Simulation summary

[DFT (PBE)] monoclinic W3MoSi8 [C2/m, No. 12], +3% biaxial strain in the (010) plane, other dimensions held: density of states within about 0.4 eV of the Fermi level = 0.158 states/eV per atom